Simulation summary

Calculations on monoclinic Fr2Rb2CuAg3Te4 (space group Cm, no. 8) with SCAN+rVV10 (remark: doubtful: it includes the strain energy of another functional's geometry) yield an enthalpy of mixing ΔH_mix from the P-3m1 end members FrRbAg2Te2 and FrRbCu2Te2 of 8.761 meV atom⁻¹.